Task: estimate the HSE06 on r2SCAN geometries result for an O atom (bonded to 1 In and 3 Zn; 3.43 Å from the defect) at an O vacancy with one H 3.0 Å away (charge -1; as H on metal; the missing O was bonded to 1 Ga and 2 Zn; the metals nearest to the vacant site are Ga at 1.6 Å, Zn at 1.7 Å, Zn at 2.0 Å, Zn at 3.0 Å and Zn at 3.2 Å) in amorphous indium gallium zinc oxide with an atomic ratio of In:Ga:Zn = 5:1:3 (remark: such values missed their lab check; a learned potential made the glass; it may ionize in a larger cell; metals trap two of the electrons, and in HSE06 such forms are almost never as stable as charge +1).
Answer: quadrupole coupling C_Q of ¹⁷O -4.92 MHz

Q: What does HISS give for the oxygen vacancy with added hydrogen near the interface between HfO2 and (001) germanium (a-HfO2, 0.4 Å from interface 1 = upper Ge(001) surface in contact with HfO2) (remark: one site in one model; includes a wider rearrangement of the stack; the passivant doesn't stay bonded at the defect; not checked against measurements)?
A: The binding energy (positive if bound) relative to a free H atom (charge -1 before and after) is 3.15 eV.

Task: estimate the RPBE on rescaled PBEsol geometries result for the Ti-ended (111) surface of TiN (Fm-3m) (unreconstructed) (remark: not checked against measurements).
Answer: surface energy (chemical potentials midway between the pure elements' limits) 3.14 J/m2

Q: What does HSE06 on r2SCAN geometries give for an O atom (bonded to 1 In and 2 Ga; 2.60 Å from the defect) at interstitial H (charge -1; as a hydroxyl; nearest metals Ga at 2.1 Å, Ga at 2.3 Å, In at 2.4 Å, Zn at 2.7 Å and Zn at 3.2 Å) in amorphous indium gallium zinc oxide with an atomic ratio of In:Ga:Zn = 2:3:1 (remark: such values missed their lab check; a learned potential made the glass; the structure isn't a minimum in HSE06; metals trap two of the electrons, and in HSE06 such forms are almost never as stable as charge +1)?
A: The quadrupole coupling C_Q of ¹⁷O is 5.41 MHz.

Task: estimate the DFT (r2SCAN) result for a C substitutional on N next to a Li substitutional on Al in wurtzite AlN (No. 186) (charge -2, C3v symmetry, local vibrational mode: the only one, mostly of atoms other than the defect's C and Li, in a phonon gap) (remark: its lab check passed, but had no case like this).
Answer: harmonic wavenumber 594 cm-1 and harmonic wavenumber (¹³C in place of ¹²C at the defect's C) 593 cm-1

Task: estimate the HSE06 on r2SCAN geometries result for a Ga atom (bonded to 5 O; to 4 O without the defect; 2.40 Å from the defect) at interstitial H (charge -1; as a hydroxyl; nearest metals Ga at 2.4 Å, Ga at 2.4 Å, Ga at 2.5 Å, In at 2.6 Å and Ga at 3.1 Å) in amorphous In-Ga-O with In:Ga = 1:2 (remark: such values missed their lab check; a learned potential made the glass; metals trap two of the electrons, and in HSE06 such forms are almost never as stable as charge +1; includes a lasting rearrangement of the glass).
Answer: quadrupole coupling C_Q of ⁷¹Ga -23.7 MHz

Task: estimate the r2SCAN+rVV10 result for the band of the symmetric Ge-H stretch of GeH2 bonded to Ge (one mode per cell) at the reacting site after the step Ge2H6(g) → Ge2H5* + H* (at neighbouring atoms of two dimers in one row (bare Si and bare Ge)) on clean, 2×1-reconstructed (001) face of silicon (simulation cell of 2.4 nm²) (remark: the product may have lower forms).
Answer: mean length of the stretching bonds 1.526 Å and Cartesian force constant between the bond's two atoms (along the bond) 16.4 eV/Å²

Q: What does HSE06 on r2SCAN geometries give for a Ga atom (neighbours O at 1.83, 1.84 and 1.90 Å; H at 1.65 Å; nearest metal Ga at 3.04 Å; 1.65 Å from the defect) at an O vacancy holding one H (charge 0; as H on metal; the missing O was bonded to 1 Ga and 3 Zn; nearest metals Zn at 1.7 Å, Zn at 2.0 Å, Zn at 2.1 Å, Ga at 2.2 Å and Zn at 3.3 Å) in amorphous Ga-Zn-O with Ga:Zn = 1:2 (remark: not checked against measurements; a learned potential made the glass; this method's Ga and In couplings were 30 to 70% too small in two measured radicals; the isotropic part lacks core polarization; this form is never the stable one in HSE06)?
A: The isotropic ⁶⁹Ga hyperfine coupling is 586 MHz, the principal ⁶⁹Ga hyperfine value (smallest in size) is 556 MHz, the principal ⁶⁹Ga hyperfine value (middle in size) is 556 MHz and the principal ⁶⁹Ga hyperfine value (largest in size) is 648 MHz.

Task: estimate the hybrid DFT (HSE06) result for a Sn substitutional on Hf next to a W substitutional on Hf in monoclinic HfO2 (No. 14) (most stable geometry for each charge state) (remark: the supercell may bias an open shell's anisotropy; not checked against measurements).
Answer: change in formation energy at a hydrostatic volume change of -1.5% (charge +1, Fermi level at the valence band top) -81 meV, change in formation energy at a hydrostatic volume change of +1.5% (charge +1, Fermi level at the valence band top) 64 meV, change in formation energy at -2% biaxial strain in the (001) plane (charge +1, Fermi level at the valence band top) -409 meV, change in formation energy at +2% biaxial strain in the (001) plane (charge +1, Fermi level at the valence band top) 276 meV, change in formation energy at -1% strain under uniaxial stress along [100] (charge +1, Fermi level at the valence band top) -57 meV and change in formation energy at +1% strain under uniaxial stress along [100] (charge +1, Fermi level at the valence band top) 56 meV

Task: estimate the r2SCAN+rVV10 result for the band of the antisymmetric C-H stretch of CH2 bonded to C and N (the higher in wavenumber of 2 such; one mode per cell) at the reacting site before the step O-H* + (O)2Hf(NEtMe)2* → (O)3Hf(NEtMe)* + HNEtMe (earlier: Hf(NEtMe)4 binds at O-H and loses NEtMe as HNEtMe, then the grafted group loses NEtMe as HNEtMe to another O-H) on OH-terminated amorphous SiO2 (4.1 OH nm⁻²) (simulation cell of 1.5 nm²) (remark: such values missed their lab check in r2SCAN+rVV10; one small patch, and a learned potential made the glass).
Answer: harmonic wavenumber 3031 cm-1, anharmonic wavenumber (Morse estimate) 2897 cm-1 and harmonic wavenumber with D in place of H 2248 cm-1

Q: What does DFT (r2SCAN) give for one H substituting for O in amorphous In-Ga-Sn oxide (In:Ga:Sn = 1:1:1) (-1 charge state, H–Sn and H–In bond lengths 1.91 and 1.97 Å, shortest H···O distance 2.65 Å) (remark: a learned potential made the glass; this method's wavenumbers just missed their lab check)?
A: The highest harmonic wavenumber of H is 1364 cm-1 and the Bader charge of H is -0.45 e.

Q: What does harmonic transition-state theory on optB88-vdW//rev-vdW-DF2 give for the reaction Si2H6* → 2 SiH3* on Si-terminated HfSi(210) (axes b < c < a) (remark: the same calculation in rev-vdW-DF2 missed its lab check on barriers)?
A: The log10 of the backward rate constant in s⁻¹ (300 °C, per site at unit coverages) is 8.1 and the log10 of the reaction probability per collision from the gas (300 °C) is 0.0.